Simulation summary

Pt2AsN3 (space group P21) by DFT (PBEsol) → ρ 11.92 g/cc, mean nearest-neighbor separation 1.752 Å, lattice parameter a 5.110 Å, cell parameter along the b axis 5.164 Å, length of lattice vector c 5.357 Å, conventional-cell β 91.83 deg
orthorhombic RuZnCd₅ (space group Immm, orthorhombic) by r2SCAN meta-GGA → ρ 8.773 g/cc, mean nearest-neighbor separation 2.878 Å, lattice parameter a 5.750 Å, cell parameter along the b axis 5.917 Å, length of lattice vector c 8.106 Å, mean bond length at the Zn site for 10-fold coordination 2.888 Å
V3N5 (space group Cmcm) by r2SCAN meta-GGA → ρ 4.411 g/cc, mean nearest-neighbor separation 1.841 Å, lattice parameter a 3.685 Å, cell parameter along the b axis 9.516 Å, length of lattice vector c 9.572 Å, mean bond length at the V site for 6-fold coordination 1.964 Å
Rb5CuBiSb (space group R3m) by HSE06 hybrid DFT → ρ 4.098 g/cc, mean nearest-neighbor separation 3.301 Å, lattice parameter a 6.269 Å, length of lattice vector c 29.35 Å, ⟨d_NN⟩ for Sb 2.503 Å, ⟨d_NN⟩ for Bi 2.596 Å